First-principles data

an isolated pair of neutral V and Cs atoms, lowest electronic state found, relative to the separate atoms | scalar-relativistic Hartree-Fock (remark: not checked against measurements) | V(r = 0.7 Å): 659.8 eV | V(r = 0.8 Å): 421.7 eV | V(r = 0.9 Å): 281.4 eV | V(r = 1 Å): 188.6 eV | V(r = 1.1 Å): 126.1 eV | V(r = 1.2 Å): 86.11 eV
isolated neutral Ca–Ca atom pair, zero of energy at infinitely separated atoms, lowest electronic state obtained | scalar-relativistic LDA (remark: not checked against measurements) | V(r = 0.2 Å): 7765.0 eV | V(r = 0.25 Å): 4985.5 eV | V(r = 0.3 Å): 3290.3 eV | V(r = 0.35 Å): 2255.4 eV | V(r = 0.4 Å): 1602.3 eV | V(r = 0.45 Å): 1169.1 eV
isolated neutral Xe–Xe atom pair, zero of energy at infinitely separated atoms, lowest electronic state obtained | scalar-relativistic CCSD(T) (remark: the same calculation in r2SCAN missed its lab check on noble gases' repulsion below 80 eV) | V(r = 2.4 Å): 6.074 eV | V(r = 2.6 Å): 3.461 eV | V(r = 2.8 Å): 1.931 eV | V(r = 3 Å): 1.049 eV | V(r = 3.25 Å): 0.465 eV | V(r = 3.5 Å): 0.189 eV
Kr + Au system (two neutral atoms in free space), zero of energy at infinitely separated atoms, lowest electronic state obtained | scalar-relativistic Hartree-Fock (remark: not checked against measurements) | V(r = 1.4 Å): 43.59 eV | V(r = 1.5 Å): 29.11 eV | V(r = 1.6 Å): 19.52 eV | V(r = 1.8 Å): 8.923 eV | V(r = 2 Å): 4.262 eV | V(r = 2.2 Å): 2.196 eV
an isolated pair of neutral N and Cl atoms, lowest electronic state found, relative to the separate atoms | scalar-relativistic r²SCAN (remark: not checked against measurements) | V(r = 1.4 Å): -2.249 eV
In + I system (two neutral atoms in free space), zero of energy at infinitely separated atoms, lowest electronic state obtained | scalar-relativistic r²SCAN (remark: not checked against measurements) | V(r = 2.4 Å): -2.965 eV
Cd + Ta system (two neutral atoms in free space), zero of energy at infinitely separated atoms, lowest electronic state obtained | scalar-relativistic PBE0 (remark: not checked against measurements) | V(r = 0.9 Å): 414.4 eV | V(r = 1 Å): 257.0 eV
an isolated pair of neutral Mg and Rh atoms, lowest electronic state found, relative to the separate atoms | scalar-relativistic CCSD(T) (remark: not checked against measurements) | V(r = 0.2 Å): 9906.4 eV | V(r = 0.25 Å): 6076.4 eV | V(r = 0.3 Å): 3972.6 eV | V(r = 0.35 Å): 2749.6 eV | V(r = 0.4 Å): 1979.3 eV | V(r = 0.45 Å): 1431.7 eV
H + In system (two neutral atoms in free space), zero of energy at infinitely separated atoms, lowest electronic state obtained | scalar-relativistic Hartree-Fock (remark: not checked against measurements) | V(r = 0.05 Å): 9181.5 eV | V(r = 0.07 Å): 5733.8 eV | V(r = 0.1 Å): 3333.4 eV | V(r = 0.125 Å): 2303.3 eV | V(r = 0.15 Å): 1675.6 eV | V(r = 0.2 Å): 994.2 eV
an isolated pair of neutral Sc and Ta atoms, lowest electronic state found, relative to the separate atoms | scalar-relativistic CCSD(T) (remark: not checked against measurements) | V(r = 0.9 Å): 219.6 eV
Li + Ir system (two neutral atoms in free space), zero of energy at infinitely separated atoms, lowest electronic state obtained | scalar-relativistic r²SCAN (remark: not checked against measurements; lacks spin-orbit coupling, which matters here) | V(r = 1.3 Å): 5.924 eV | V(r = 1.4 Å): 3.300 eV | V(r = 1.5 Å): 1.569 eV | V(r = 1.6 Å): 0.339 eV | V(r = 1.8 Å): -1.348 eV | V(r = 2 Å): -2.217 eV
Na + Sb system (two neutral atoms in free space), zero of energy at infinitely separated atoms, lowest electronic state obtained | scalar-relativistic CCSD(T) (remark: not checked against measurements) | V(r = 0.2 Å): 10076.6 eV | V(r = 0.25 Å): 6204.8 eV | V(r = 0.3 Å): 4110.0 eV | V(r = 0.35 Å): 2867.8 eV | V(r = 0.4 Å): 2044.2 eV | V(r = 0.45 Å): 1473.6 eV
Al + Ti system (two neutral atoms in free space), zero of energy at infinitely separated atoms, lowest electronic state obtained | scalar-relativistic MP2 (remark: not checked against measurements) | V(r = 0.15 Å): 10032.2 eV | V(r = 0.2 Å): 5736.9 eV | V(r = 0.25 Å): 3616.3 eV | V(r = 0.3 Å): 2471.0 eV | V(r = 0.35 Å): 1730.0 eV | V(r = 0.4 Å): 1209.6 eV
an isolated pair of neutral Ru and Te atoms, lowest electronic state found, relative to the separate atoms | scalar-relativistic r²SCAN (remark: not checked against measurements) | V(r = 1.4 Å): 45.94 eV | V(r = 1.5 Å): 28.46 eV | V(r = 1.6 Å): 17.10 eV | V(r = 1.8 Å): 4.854 eV | V(r = 2 Å): -0.658 eV | V(r = 2.2 Å): -2.763 eV
Al + Cr system (two neutral atoms in free space), zero of energy at infinitely separated atoms, lowest electronic state obtained | scalar-relativistic PBE0 (remark: not checked against measurements) | V(r = 1 Å): 64.76 eV | V(r = 1.1 Å): 40.88 eV | V(r = 1.2 Å): 26.56 eV | V(r = 1.3 Å): 17.66 eV | V(r = 1.4 Å): 11.92 eV | V(r = 1.5 Å): 8.158 eV
P + Ti system (two neutral atoms in free space), zero of energy at infinitely separated atoms, lowest electronic state obtained | scalar-relativistic ωB97M-V (remark: not checked against measurements) | V(r = 1.6 Å): 2.352 eV | V(r = 1.8 Å): -1.123 eV | V(r = 2 Å): -2.135 eV
B + Mg system (two neutral atoms in free space), zero of energy at infinitely separated atoms, lowest electronic state obtained | scalar-relativistic r²SCAN (remark: not checked against measurements) | V(r = 1.3 Å): 8.176 eV | V(r = 1.4 Å): 5.410 eV | V(r = 1.5 Å): 3.344 eV | V(r = 1.6 Å): 1.871 eV | V(r = 1.8 Å): 0.225 eV | V(r = 2 Å): -0.439 eV
Mn + Nb system (two neutral atoms in free space), zero of energy at infinitely separated atoms, lowest electronic state obtained | scalar-relativistic MP2 (remark: not checked against measurements; far from CCSD(T), as second order isn't enough) | V(r = 1.8 Å): 0.794 eV
an isolated pair of neutral Xe and Cs atoms, lowest electronic state found, relative to the separate atoms | scalar-relativistic Hartree-Fock (remark: not checked against measurements) | V(r = 2.4 Å): 6.512 eV | V(r = 2.6 Å): 3.772 eV | V(r = 2.8 Å): 2.181 eV | V(r = 3 Å): 1.267 eV | V(r = 3.25 Å): 0.656 eV | V(r = 3.5 Å): 0.358 eV
Ti + Pt system (two neutral atoms in free space), zero of energy at infinitely separated atoms, lowest electronic state obtained | scalar-relativistic CCSD(T) (remark: not checked against measurements) | V(r = 0.8 Å): 399.3 eV | V(r = 0.9 Å): 235.4 eV
Ru + Lu system (two neutral atoms in free space), zero of energy at infinitely separated atoms, lowest electronic state obtained | scalar-relativistic r²SCAN (remark: not checked against measurements) | V(r = 0.8 Å): 595.8 eV | V(r = 0.9 Å): 347.2 eV | V(r = 1 Å): 204.0 eV | V(r = 1.1 Å): 120.8 eV | V(r = 1.2 Å): 71.32 eV | V(r = 1.3 Å): 41.20 eV
an isolated pair of neutral Ar and Nb atoms, lowest electronic state found, relative to the separate atoms | scalar-relativistic MP2 (remark: not checked against measurements) | V(r = 1.4 Å): 26.60 eV | V(r = 1.5 Å): 18.21 eV | V(r = 1.6 Å): 12.49 eV | V(r = 1.8 Å): 5.578 eV | V(r = 2 Å): 2.277 eV | V(r = 2.2 Å): 0.837 eV
Fe + Sb system (two neutral atoms in free space), zero of energy at infinitely separated atoms, lowest electronic state obtained | scalar-relativistic MP2 (remark: not checked against measurements) | V(r = 0.7 Å): 634.7 eV | V(r = 0.8 Å): 392.3 eV | V(r = 0.9 Å): 252.1 eV | V(r = 1 Å): 162.1 eV | V(r = 1.1 Å): 103.6 eV | V(r = 1.3 Å): 39.96 eV
an isolated pair of neutral Xe and Hg atoms, lowest electronic state found, relative to the separate atoms | scalar-relativistic LDA (remark: not checked against measurements) | V(r = 0.9 Å): 576.4 eV | V(r = 1 Å): 365.7 eV | V(r = 1.1 Å): 234.6 eV | V(r = 1.2 Å): 152.7 eV | V(r = 1.3 Å): 101.0 eV | V(r = 1.4 Å): 67.87 eV